Calculated properties

Crystal  Case  Functional  Remark  C-projected weight of the conduction-band edge [%]  Spin splitting at the bottom of the conduction band (E_minority − E_majority) [eV]
AlAs (F-43m) with C on 1.56% of the Al sites (3.4×10²⁰ cm⁻³)  periodic array of neutral dopants, at the undoped r2SCAN lattice, no spin-orbit coupling  LAK on r2SCAN geometries  not checked against measurements  3.6  0.026
C-substituted AlP (F-43m, 3.12% C occupancy on the Al site, 7.6×10²⁰ cm⁻³)  periodic neutral impurities, r2SCAN lattice of the undoped host, spin-orbit coupling neglected  r2SCAN  not checked against measurements  2.9  0.024